DFT results

DFT (r2SCAN) predicts that rhombohedral Ag₂Al₅ (space group #166) has a Fermi-surface rms of the electron group velocity of 1.08 ×10⁶ m/s, an Allen–Dynes logarithmically averaged phonon energy of 20 meV, a λ-weighted rms phonon frequency √⟨ω²⟩ of 26 meV, a product λ⟨ω²⟩ of electron-phonon coupling strength and mean-square phonon energy of 280 meV², a phonon energy ħω where cumulative λ(ω) reaches λ/2 of 24 meV and a ħω_max of 42 meV.

DFT (r2SCAN) gives orthorhombic YPdGa₂ (space group #63) a Fermi-surface rms of the electron group velocity of 0.61 ×10⁶ m/s, an Allen–Dynes logarithmically averaged phonon energy of 14 meV, a λ-weighted rms phonon frequency √⟨ω²⟩ of 16 meV, a product λ⟨ω²⟩ of electron-phonon coupling strength and mean-square phonon energy of 92 meV², a phonon energy ħω where cumulative λ(ω) reaches λ/2 of 14 meV and a ħω_max of 29 meV.

DFT (r2SCAN) gives ZnAl3 (space group R-3m) a Fermi-surface rms of the electron group velocity of 1.43 ×10⁶ m/s, an Allen–Dynes logarithmically averaged phonon energy of 22 meV, a λ-weighted rms phonon frequency √⟨ω²⟩ of 27 meV, a product λ⟨ω²⟩ of electron-phonon coupling strength and mean-square phonon energy of 320 meV², a phonon energy ħω where cumulative λ(ω) reaches λ/2 of 26 meV and a ħω_max of 42 meV.

DFT (r2SCAN) gives hexagonal NiPdAs (space group #189) a Fermi-surface rms of the electron group velocity of 0.37 ×10⁶ m/s, an Allen–Dynes logarithmically averaged phonon energy of 10 meV, a λ-weighted rms phonon frequency √⟨ω²⟩ of 14 meV, a product λ⟨ω²⟩ of electron-phonon coupling strength and mean-square phonon energy of 99 meV², a phonon energy ħω where cumulative λ(ω) reaches λ/2 of 10 meV and a ħω_max of 33 meV.

DFT (r2SCAN) predicts that hexagonal Zr₅Sn₃N (space group #193) has a Fermi-surface rms of the electron group velocity of 0.30 ×10⁶ m/s, an Allen–Dynes logarithmically averaged phonon energy of 16 meV, a λ-weighted rms phonon frequency √⟨ω²⟩ of 21 meV, a product λ⟨ω²⟩ of electron-phonon coupling strength and mean-square phonon energy of 200 meV², a phonon energy ħω where cumulative λ(ω) reaches λ/2 of 14 meV and a ħω_max of 63 meV.

DFT (r2SCAN) gives orthorhombic Zr₄C₃O (space group #65) a Fermi-surface rms of the electron group velocity of 0.73 ×10⁶ m/s, an Allen–Dynes logarithmically averaged phonon energy of 37 meV, a λ-weighted rms phonon frequency √⟨ω²⟩ of 47 meV, a product λ⟨ω²⟩ of electron-phonon coupling strength and mean-square phonon energy of 870 meV², a phonon energy ħω where cumulative λ(ω) reaches λ/2 of 36 meV and a ħω_max of 81 meV.

DFT (r2SCAN) gives hexagonal SmZn₅ (space group #191) a Fermi-surface rms of the electron group velocity of 0.71 ×10⁶ m/s, an Allen–Dynes logarithmically averaged phonon energy of 11 meV, a λ-weighted rms phonon frequency √⟨ω²⟩ of 13 meV, a product λ⟨ω²⟩ of electron-phonon coupling strength and mean-square phonon energy of 83 meV², a phonon energy ħω where cumulative λ(ω) reaches λ/2 of 11 meV and a ħω_max of 32 meV.

DFT (r2SCAN) gives tetragonal YIrSi₃ (space group #107) a Fermi-surface rms of the electron group velocity of 0.69 ×10⁶ m/s, an Allen–Dynes logarithmically averaged phonon energy of 20 meV, a λ-weighted rms phonon frequency √⟨ω²⟩ of 27 meV, a product λ⟨ω²⟩ of electron-phonon coupling strength and mean-square phonon energy of 300 meV², a phonon energy ħω where cumulative λ(ω) reaches λ/2 of 16 meV and a ħω_max of 57 meV.

DFT (r2SCAN) predicts that CaGa2 (space group P63/mmc) has a Fermi-surface rms of the electron group velocity of 0.59 ×10⁶ m/s, a DOS at EF summed over both spin channels of 0.09 per eV per atom, an electron–phonon mass-enhancement parameter λ of 0.10, a transport electron-phonon coupling constant of 0.10, a λtr-weighted median phonon energy of 17 meV and a phonon energy at which the cumulative resistivity at 77 K reaches 50% of its total of 14 meV.

DFT (PBEsol) gives orthorhombic Sr₄Pd₅P₅ (space group #63) a Fermi-surface rms of the electron group velocity of 0.48 ×10⁶ m/s, an Allen–Dynes logarithmically averaged phonon energy of 17 meV, a λ-weighted rms phonon frequency √⟨ω²⟩ of 21 meV, a product λ⟨ω²⟩ of electron-phonon coupling strength and mean-square phonon energy of 160 meV², a phonon energy ħω where cumulative λ(ω) reaches λ/2 of 16 meV and a ħω_max of 46 meV.

PBEsol with spin–orbit coupling predicts that tetragonal Ba₂Bi (space group #139) has a Fermi-surface rms of the electron group velocity of 0.29 ×10⁶ m/s, an Allen–Dynes logarithmically averaged phonon energy of 5.5 meV, a λ-weighted rms phonon frequency √⟨ω²⟩ of 6.3 meV, a product λ⟨ω²⟩ of electron-phonon coupling strength and mean-square phonon energy of 21 meV², a phonon energy ħω where cumulative λ(ω) reaches λ/2 of 4.9 meV and a ħω_max of 12 meV.

DFT (r2SCAN) predicts that tetragonal In₄As₃S (space group #121) has a Fermi-surface rms of the electron group velocity of 0.71 ×10⁶ m/s, an Allen–Dynes logarithmically averaged phonon energy of 9.3 meV, a λ-weighted rms phonon frequency √⟨ω²⟩ of 15 meV, a product λ⟨ω²⟩ of electron-phonon coupling strength and mean-square phonon energy of 94 meV², a phonon energy ħω where cumulative λ(ω) reaches λ/2 of 7.2 meV and a ħω_max of 27 meV.